First-principles data

Compound, Space group, System, Theory, Bader atomic charge of indium in the transition-state configuration [e], Transition-state indium magnetic moment [Bohr magnetons], Transition-state relaxation volume [Å^3], Shortest In-Ti interatomic distance at the saddle point [Å], Shortest In-Si interatomic distance at the saddle point [Å], Shortest In-C interatomic distance at the saddle point [Å]
Ti3SiC2, P63/mmc, "In migration by the vacancy mechanism, on Si's site, paired with a vacancy of Si", r2SCAN meta-GGA, -0.86, 0, 10.0, 2.58, 2.58, 3.26